Simulation summary

## tetragonal P42/nmc HfO2 with Be substituting 6.25% of the cation sites and charge-compensating vacancies on 3.12% of the O sites, no applied stress, one SQS realization with cell contents Hf30Be2O62
r²SCAN+rVV10 results
remark: the tetragonal cell is distorted, and is tetragonal only on average
mean Bader charge of Be: 1.76 e
mean Bader charge of Hf: 2.73 e
mean Bader charge of O: -1.38 e

## wurtzite BeO with Zn on 50% of the cation sites, stress-free, one quasi-random Be24Zn24O48 cell
r²SCAN+rVV10 results
mean Bader charge of Be: 1.76 e
mean Bader charge of Zn: 1.29 e
mean Bader charge of O: -1.52 e

## beryllium-doped HfO2, monoclinic P21/c polymorph, 3.12% cation-site substitution, 1.56% of O sites vacant as compensation, lattice-matched to the polar phase's (111) plane under 0% biaxial strain, own minimum-energy orientation, cation disorder from a single Hf31BeO63 SQS
r²SCAN+rVV10 results
remark: the monoclinic phase is strongly distorted
mean Bader charge of Be: 1.76 e
mean Bader charge of Hf: 2.73 e
mean Bader charge of O: -1.37 e

## wurtzite BeO doped with 41.7% Mg on the cation sites, no applied stress, one SQS realization with cell contents Be28Mg20O48
r²SCAN+rVV10 results
mean Bader charge of Be: 1.76 e
mean Bader charge of Mg: 1.73 e
mean Bader charge of O: -1.75 e

## wurtzite-type BeO, σ_ij = 0 for all components
r²SCAN+rVV10 results
mean Bader charge of Be: 1.76 e
mean Bader charge of O: -1.76 e

## polar orthorhombic (Pca21) Hf0.5Zr0.5O2 with Be on 3.12% of the cation sites and compensating vacancies on 1.56% of the O sites, (111) film, +2% epitaxial strain, one Zr16Hf15BeO63 SQS supercell
r²SCAN+rVV10 results
mean Bader charge of Be: 1.75 e
mean Bader charge of Hf: 2.73 e
mean Bader charge of Zr: 2.69 e
mean Bader charge of O: -1.36 e

## beryllium-doped ZrO2, monoclinic P21/c polymorph, 9.38% cation-site substitution, 4.69% of O sites vacant as compensation, no applied stress, one SQS realization with cell contents Zr29Be3O61
r²SCAN+rVV10 results
mean Bader charge of Be: 1.76 e
mean Bader charge of Zr: 2.68 e
mean Bader charge of O: -1.36 e